{"formula": "Cs2SbF5", "sg": "Cmcm", "xc": "r2SCAN+SOC", "VB spin splitting [meV]": 0.00, "α (VB spin splitting) [eV Å]": 0.00, "CB spin splitting [meV]": 0.00, "CB spin-splitting coefficient α [eV Å]": 0.00}
{"formula": "Pb3Bi2Se2S4", "sg": "R-3m", "xc": "r2SCAN+SOC", "VB spin splitting [meV]": 0.00, "α (VB spin splitting) [eV Å]": 0.00, "CB spin splitting [meV]": 0.00, "CB spin-splitting coefficient α [eV Å]": 0.00}
{"formula": "Na2S·5H2O", "sg": "Cmcm", "xc": "r2SCAN+SOC", "VB spin splitting [meV]": 0.00, "α (VB spin splitting) [eV Å]": 0.00, "CB spin splitting [meV]": 0.00, "CB spin-splitting coefficient α [eV Å]": 0.00}
{"formula": "SbTeI", "sg": "C2/m", "xc": "r2SCAN+SOC", "VB spin splitting [meV]": 0.00, "α (VB spin splitting) [eV Å]": 0.00, "CB spin splitting [meV]": 0.00, "CB spin-splitting coefficient α [eV Å]": 0.00}
{"formula": "RbScCr2O8", "sg": "P-3m1", "xc": "r2SCAN+SOC", "VB spin splitting [meV]": 0.00, "α (VB spin splitting) [eV Å]": 0.00, "CB spin splitting [meV]": 0.00, "CB spin-splitting coefficient α [eV Å]": 0.00}
{"formula": "BaSrMgSe3", "sg": "Pnma", "xc": "r2SCAN+SOC", "VB spin splitting [meV]": 0.00, "α (VB spin splitting) [eV Å]": 0.00, "CB spin splitting [meV]": 0.00, "CB spin-splitting coefficient α [eV Å]": 0.00}
{"formula": "lithium tin fluoride LiSnF3", "sg": "R3m", "xc": "r2SCAN+SOC", "VB spin splitting [meV]": 0.00, "CB spin splitting [meV]": 0.00, "CB spin-splitting coefficient α [eV Å]": 0.13}
{"formula": "copper scandium sulfide CuScS2", "sg": "P2/m", "xc": "r2SCAN+SOC", "VB spin splitting [meV]": 0.00, "α (VB spin splitting) [eV Å]": 0.00, "CB spin splitting [meV]": 0.00, "CB spin-splitting coefficient α [eV Å]": 0.00}
{"formula": "La2AgP2O", "sg": "C2/m", "xc": "r2SCAN+SOC", "VB spin splitting [meV]": 0.00, "α (VB spin splitting) [eV Å]": 0.00, "CB spin splitting [meV]": 0.00, "CB spin-splitting coefficient α [eV Å]": 0.00}
{"formula": "Mg4SiS6", "sg": "Cc", "xc": "r2SCAN+SOC", "VB spin splitting [meV]": 0.00, "CB spin splitting [meV]": 0.00}
{"formula": "C17H11NO", "sg": "Pc", "xc": "r2SCAN+SOC", "VB spin splitting [meV]": 0.00, "CB spin splitting [meV]": 0.00}
{"formula": "C15H16N2O5S", "sg": "P-1", "xc": "r2SCAN+SOC", "VB spin splitting [meV]": 0.00, "α (VB spin splitting) [eV Å]": 0.00, "CB spin splitting [meV]": 0.00, "CB spin-splitting coefficient α [eV Å]": 0.00}
{"formula": "potassium bismuth protactinium oxide K3Bi2PaO9", "sg": "P-3m1", "xc": "r2SCAN+SOC", "VB spin splitting [meV]": 0.00, "α (VB spin splitting) [eV Å]": 0.00, "CB spin splitting [meV]": 0.00, "CB spin-splitting coefficient α [eV Å]": 0.00}
{"formula": "CaGe3Cl8", "sg": "Cm", "xc": "r2SCAN+SOC", "VB spin splitting [meV]": 4, "CB spin splitting [meV]": 14, "CB spin-splitting coefficient α [eV Å]": 0.12}
{"formula": "Tl6SCl4", "sg": "P4/mnc", "xc": "r2SCAN+SOC", "VB spin splitting [meV]": 0.00, "α (VB spin splitting) [eV Å]": 0.00, "CB spin splitting [meV]": 0.00, "CB spin-splitting coefficient α [eV Å]": 0.00}
{"formula": "hexagonal La2O3", "xc": "r2SCAN+SOC", "VB spin splitting [meV]": 0.00, "α (VB spin splitting) [eV Å]": 0.00, "CB spin splitting [meV]": 0.00, "CB spin-splitting coefficient α [eV Å]": 0.00}
{"formula": "potassium lanthanum yttrium sulfide K3La2YS6", "sg": "C2/m", "xc": "r2SCAN+SOC", "VB spin splitting [meV]": 0.00, "α (VB spin splitting) [eV Å]": 0.00, "CB spin splitting [meV]": 0.00, "CB spin-splitting coefficient α [eV Å]": 0.00}
{"formula": "Ag6SeS2", "sg": "C2/m", "xc": "r2SCAN+SOC", "VB spin splitting [meV]": 0.00, "α (VB spin splitting) [eV Å]": 0.00, "CB spin splitting [meV]": 0.00, "CB spin-splitting coefficient α [eV Å]": 0.00}
{"formula": "TeS2", "sg": "P-3m1", "xc": "r2SCAN+SOC", "VB spin splitting [meV]": 0.00, "α (VB spin splitting) [eV Å]": 0.00, "CB spin splitting [meV]": 0.00, "CB spin-splitting coefficient α [eV Å]": 0.00}
{"formula": "ordered TlSe0.5S0.5", "sg": "Fmmm", "xc": "r2SCAN+SOC", "VB spin splitting [meV]": 0.00, "α (VB spin splitting) [eV Å]": 0.00, "CB spin splitting [meV]": 0.00, "CB spin-splitting coefficient α [eV Å]": 0.00}
{"formula": "Cs3Pb2(CO3)3I", "sg": "C2/m", "xc": "r2SCAN+SOC", "VB spin splitting [meV]": 0.00, "α (VB spin splitting) [eV Å]": 0.00, "CB spin splitting [meV]": 0.00, "CB spin-splitting coefficient α [eV Å]": 0.00}
{"formula": "TlPO4", "sg": "Cmcm", "xc": "r2SCAN+SOC", "VB spin splitting [meV]": 0.00, "α (VB spin splitting) [eV Å]": 0.00, "CB spin splitting [meV]": 0.00, "CB spin-splitting coefficient α [eV Å]": 0.00}
{"formula": "Mg2GeO4", "sg": "Fddd", "xc": "r2SCAN+SOC", "VB spin splitting [meV]": 0.00, "α (VB spin splitting) [eV Å]": 0.00, "CB spin splitting [meV]": 0.00, "CB spin-splitting coefficient α [eV Å]": 0.00}
{"formula": "PSe", "sg": "C2/m", "xc": "r2SCAN+SOC", "VB spin splitting [meV]": 0.00, "α (VB spin splitting) [eV Å]": 0.00, "CB spin splitting [meV]": 0.00, "CB spin-splitting coefficient α [eV Å]": 0.00}
{"formula": "KLiSeO3·2H2O", "sg": "P1", "xc": "r2SCAN+SOC", "VB spin splitting [meV]": 1, "CB spin splitting [meV]": 10, "CB spin-splitting coefficient α [eV Å]": 0.11}
{"formula": "BaLaSi4N7", "sg": "P63mc", "xc": "r2SCAN+SOC", "VB spin splitting [meV]": 0.00, "CB spin splitting [meV]": 0.00}
{"formula": "PbCdGe2Cl8", "sg": "P-1", "xc": "r2SCAN+SOC", "VB spin splitting [meV]": 0.00, "α (VB spin splitting) [eV Å]": 0.00, "CB spin splitting [meV]": 0.00, "CB spin-splitting coefficient α [eV Å]": 0.00}
{"formula": "cesium potassium scandium chloride CsK2ScCl6", "sg": "R3", "xc": "r2SCAN+SOC", "VB spin splitting [meV]": 13, "α (VB spin splitting) [eV Å]": 0.09, "CB spin splitting [meV]": 0.00}
{"formula": "scandium niobium sulfide ScNb3S6", "sg": "P6322", "xc": "r2SCAN+SOC", "VB spin splitting [meV]": 0.00, "CB spin splitting [meV]": 0.00, "CB spin-splitting coefficient α [eV Å]": 0.07}
{"formula": "Na2Ti(OH)6", "sg": "R-3", "xc": "r2SCAN+SOC", "VB spin splitting [meV]": 0.00, "α (VB spin splitting) [eV Å]": 0.00, "CB spin splitting [meV]": 0.00, "CB spin-splitting coefficient α [eV Å]": 0.00}
{"formula": "(NO)(IF5)(NO3)", "sg": "P-1", "xc": "r2SCAN+SOC", "VB spin splitting [meV]": 0.00, "α (VB spin splitting) [eV Å]": 0.00, "CB spin splitting [meV]": 0.00, "CB spin-splitting coefficient α [eV Å]": 0.00}
{"formula": "C6H16Ag2Cl4N2", "sg": "P21/c", "xc": "r2SCAN+SOC", "VB spin splitting [meV]": 0.00, "α (VB spin splitting) [eV Å]": 0.00, "CB spin splitting [meV]": 0.00, "CB spin-splitting coefficient α [eV Å]": 0.00}